BLYP gives PdSnS2 in R-3m a density of states within about 0.2 eV of the Fermi level of 0.756 states/eV per atom and a mean Fermi velocity of 5.110 10⁵ m/s.

HSE06 gives AgPt2Si in C2/m, no. 12 a density of states within about 0.2 eV of the Fermi level of 0.219 states/eV per atom.

r2SCAN predicts that BaMgAu2Zn2 in P-3m1 has a density of states within about 0.2 eV of the Fermi level of 0.501 states/eV per atom, a Drude plasma energy (mean over directions) of 5.282 eV, a Drude plasma energy (in the basal plane) of 6.237 eV, a resistivity times mean free path, ρλ (mean over directions) of 14.01 10⁻¹⁶ Ω m² and a resistivity times mean free path, ρλ (in the basal plane) of 10.51 10⁻¹⁶ Ω m².

r2SCAN predicts that CsLiZnF6 in P312 (on the lattice of CsLiHgF6) has a density of states within about 0.2 eV of the Fermi level of 1.197 states/eV per atom.